Calculated properties

## Cd5SeS4 (R3m), S vacancy, site 3a at 0 0 0.25
DD-RSH-CAM results
remark: further charges may be stable
charge-state transition level (2+/0) referenced to the VBM: 1.43 eV
charge-state transition level (2+/0) under the CBM: 0.79 eV